First-principles data

With PBEsol, we obtain for Mg<sub>5</sub>Rh<sub>6</sub>Bi [Cmmm] a Debye temperature from elastic wave velocities of 391.6 K.
Calculations on CdNb2O6 [C2/m] with MACE-MPA-0 (machine-learned potential) yield a Debye temperature from elastic wave velocities of 388.7 K.
With HSE06, we obtain for Cs<sub>4</sub>MgAsP [R3m] a Debye temperature from elastic wave velocities of 114.2 K.
With PBEsol, we obtain for Mg<sub>6</sub>Ga<sub>5</sub>Al [Immm] a Debye temperature from elastic wave velocities of 330.6 K.